Simulation summary

Formula & Space group & Functional & Remark & Result \\
\hline
CuSn(NH₃)₂(OH)₆ & P1̄, #2 & r²SCAN+rVV10 & - & dE_g/dP 0.6 meV/GPa; calculated ∂Eg/∂(ln V) -0.02 eV; calculated V(∂Eg^dir/∂V) -0.28 eV; d ln M/d ln V 0.10; bulk modulus 40.8 GPa \\
BaCrF4 & I4/mcm & r²SCAN+U & - & dE_g/dP 11.4 meV/GPa; calculated ∂Eg/∂(ln V) -0.68 eV; calculated V(∂Eg^dir/∂V) 0.06 eV; d ln M/d ln V 0.03; bulk modulus 59.7 GPa \\
NaErP₂S₆ & P1̄, #2 & DFT-r2SCAN & 4f levels left out & dE_g/dP -15.0 meV/GPa; calculated ∂Eg/∂(ln V) 0.44 eV; bulk modulus 29.2 GPa \\
LaYS₃ (lanthanum yttrium sulfide) & Pnma, #62 & DFT-r2SCAN & - & dE_g/dP -27.2 meV/GPa; calculated ∂Eg/∂(ln V) 2.15 eV; calculated V(∂Eg^dir/∂V) 2.19 eV; bulk modulus 79.0 GPa \\
Ba₂EuNbO₆ & Fm3̄m, #225 & DFT-r2SCAN & - & dE_g/dP 8.7 meV/GPa; calculated ∂Eg/∂(ln V) -1.23 eV; calculated V(∂Eg^dir/∂V) -1.10 eV; d ln M/d ln V 0.13; bulk modulus 141 GPa \\
Cs₂NaGaF₆ & R3̄m, #166 & DFT-r2SCAN & - & dE_g/dP 137 meV/GPa; calculated ∂Eg/∂(ln V) -5.45 eV; calculated V(∂Eg^dir/∂V) -5.83 eV; bulk modulus 39.8 GPa \\
GeIrTe & P2₁/c, #14 & DFT-r2SCAN & - & dE_g/dP 21.5 meV/GPa; calculated ∂Eg/∂(ln V) -2.85 eV; calculated V(∂Eg^dir/∂V) -3.07 eV; bulk modulus 133 GPa \\
BaYbFe₄O₇ & P2₁, #4 & r²SCAN+U & - & dE_g/dP 6.7 meV/GPa; calculated ∂Eg/∂(ln V) -0.77 eV; calculated V(∂Eg^dir/∂V) -1.00 eV; d ln M/d ln V 0.09; bulk modulus 114 GPa \\
Ca₂InAlS₅ & Cmc2₁, #36 & DFT-r2SCAN & - & dE_g/dP 28.6 meV/GPa; calculated ∂Eg/∂(ln V) -1.34 eV; calculated V(∂Eg^dir/∂V) -3.18 eV; bulk modulus 46.8 GPa \\
BaCr₂(SeO₃)₄ & P1̄, #2 & r²SCAN+U & - & dE_g/dP 17.2 meV/GPa; calculated ∂Eg/∂(ln V) -0.89 eV; calculated V(∂Eg^dir/∂V) -1.59 eV; d ln M/d ln V 0.07; bulk modulus 52.1 GPa \\
ZnGe(PO4)2 & C2/m & DFT-r2SCAN & - & dE_g/dP 5.3 meV/GPa; calculated ∂Eg/∂(ln V) -0.33 eV; calculated V(∂Eg^dir/∂V) 0.33 eV; bulk modulus 62.8 GPa \\
C₈H₁₄O₁₂Sr₂ & P2₁/c, #14 & r²SCAN+rVV10 & - & dE_g/dP -49.3 meV/GPa; calculated ∂Eg/∂(ln V) 1.94 eV; calculated V(∂Eg^dir/∂V) 1.65 eV; bulk modulus 39.4 GPa \\
BaFeF₅ & P2₁/c, #14 & r²SCAN+U & - & dE_g/dP -23.3 meV/GPa; calculated ∂Eg/∂(ln V) 1.26 eV; calculated V(∂Eg^dir/∂V) 1.26 eV; d ln M/d ln V 0.00; bulk modulus 54.2 GPa \\
C₁₆H₆O₁₀V₂ & I4₁22, #98 & r²SCAN+rVV10 & - & dE_g/dP -31.9 meV/GPa; calculated ∂Eg/∂(ln V) 1.37 eV; calculated V(∂Eg^dir/∂V) 1.19 eV; d ln M/d ln V 0.26; bulk modulus 42.8 GPa \\
C14H10BrNO2 & Cc & r²SCAN+rVV10 & - & dE_g/dP -17.5 meV/GPa; calculated ∂Eg/∂(ln V) 0.21 eV; calculated V(∂Eg^dir/∂V) 0.31 eV; bulk modulus 11.9 GPa \\
NaNd₂RuO₆ & P2₁/c, #14 & DFT-r2SCAN & 4f levels left out; 4f moments left out & dE_g/dP -11.1 meV/GPa; calculated ∂Eg/∂(ln V) 1.40 eV; calculated V(∂Eg^dir/∂V) 1.61 eV; d ln M/d ln V 0.10; bulk modulus 126 GPa \\